Calculated properties

1. Zr3SeCl7 in P3m1: r2SCAN+rVV10 shifted to the HSE06 gap refractive index in the long-wavelength limit 2.34, optical dielectric constant 5.48, refractive index n (λ = 589 nm) 2.33, long-wavelength birefringence 0.420, birefringence Δn at 589 nm 0.278, direct absorption onset at α = 1 μm⁻¹ 1.37 eV
2. Sr3PtGa10O20 in C2/m: r2SCAN + spin-orbit coupling valence-band spin splitting 0.00 meV, VB spin-splitting coefficient α 0.00 eV Å, conduction-band spin splitting 0.00 meV, SOC-induced spin-splitting parameter α (conduction band) 0.00 eV Å
3. KNa2P3O9 in P-1: r2SCAN meta-GGA elastic constant C44 12.7 GPa, elastic constant C55 16.8 GPa, elastic constant C66 22.6 GPa, elastic constant C14 2.7 GPa, elastic constant C15 4.9 GPa, elastic constant C16 -3.1 GPa
4. Li2CuH3 in C2/c: r2SCAN shifted to the HSE06 gap n_b(589 nm) 2.21, n at 589 nm along the indicatrix axis 21° from the crystallographic c axis 2.30, index of refraction at 18° to the a-axis for a wavelength of 589 nm 2.49
5. Ra2FeWO6 in I4/mmm: r2SCAN+U computed E_g^dir 2.00 eV, computed electronic band gap E_g with SOC included 1.98 eV
6. La3Ni8Cu in R3m: r2SCAN meta-GGA Drude plasma energy ħΩ_p 1.76 eV, v_F,rms 1.80 ×10⁵ m/s, product of resistivity and mean free path 30.4 ×10⁻¹⁶ Ω m², plasma frequency along the direction where it is lowest 1.57 eV, largest principal plasma frequency 1.84 eV, ρ × λ (best axis) 27.8 ×10⁻¹⁶ Ω m²
7. Gd6IrCl10 in P-1: r2SCAN+rVV10 E_f -2.2 eV/atom
8. SrMgSn3 in I-4m2: r2SCAN meta-GGA E_f -0.3 eV/atom
9. La2Rh4ZnGa3 in P-4m2: r2SCAN meta-GGA mean imaginary part of the interband dielectric function from 800 to 2500 nm 40
10. Ba5Ag5Zn2 in C2/m: r2SCAN meta-GGA mean atomic volume 33 Å^3/atom
11. Hg2SbP in R3m: HSE06 hybrid DFT computed energy gap 0.0 eV
12. Ag2MnFe2(PO4)3 in C2/c: r2SCAN+U energy offset ΔE to the next same-spin valence band 0.00 eV
13. CdBeTe2 in I-42d: r2SCAN+rVV10 K/μ 2.09, v_l 3.85 km s⁻¹, S-wave velocity V_S 2.08 km s⁻¹, average elastic wave velocity v_m 2.32 km s⁻¹, Debye temperature 228 K, lower limit of lattice thermal conductivity 0.49 W/m·K
14. Y6FeBr10 in P-1: r2SCAN+rVV10 energy separation between the spin-up and spin-down valence band maxima 0.25 eV, conduction band edge splitting ΔE_c between spin channels 0.79 eV
15. Ti8PtAg3 in P4/mmm: r2SCAN meta-GGA Drude plasma energy ħΩ_p 3.41 eV, v_F,rms 3.81 ×10⁵ m/s, product of resistivity and mean free path 17.2 ×10⁻¹⁶ Ω m², plasma frequency along the direction where it is lowest 2.60 eV, largest principal plasma frequency 3.76 eV, ρ × λ (best axis) 14.6 ×10⁻¹⁶ Ω m²
16. Y10Ga3Sb3 in P-62m: r2SCAN meta-GGA (remark: metallic, and in good metals electrons carry most of the heat) K/μ 1.44, v_l 4.77 km s⁻¹, S-wave velocity V_S 2.87 km s⁻¹, average elastic wave velocity v_m 3.17 km s⁻¹, Debye temperature 314 K, lower limit of lattice thermal conductivity 0.65 W/m·K